Computed values

We ran hybrid DFT (HSE06) on tetragonal NiCoFe$_2$Cu in P4mm, No. 99 and found that its calculated electronic band gap is 0.0 eV.

When Sn5Pb4Si3 in P3m1 (+3% biaxial strain in the (11-20) plane, other dimensions held) is calculated with DFT (r2SCAN), the density of states within about 0.4 eV of the Fermi energy is 0.232 states/eV per atom and the mean in-plane stress (negative in compression) is 2.686 GPa.